Calculated properties

DFT (r2SCAN) run on PtS4Sc6 in Cmcm finished: real part of the dielectric function at 633 nm = -4.5, imaginary part of the dielectric function at 633 nm = 10
DFT (r2SCAN) run on NS3Sc8Se4 in R-3m finished: real part of the dielectric function at 633 nm = -2.5, imaginary part of the dielectric function at 633 nm = 7.7